fifth transition state in the aqueous cleavage of the Si-N bond of Si(NH2)3-NHSiH3 (a cluster model of silicon nitride) by OH⁻ with N(CH3)4⁺, 3 further explicit waters, etchant at 1 mol/L, its parts already together, associative path; at this point: Si-N breaks
functional: ωB97M-V/SMD//B3LYP-D4
bond order (Wiberg) of the Si–N linkage to the departing fragment: 0.12
intrinsic atomic orbital partial charge on the central silicon atom: 1.73 e
intrinsic atomic orbital (IAO) charge of the departing nitrogen: -1.01 e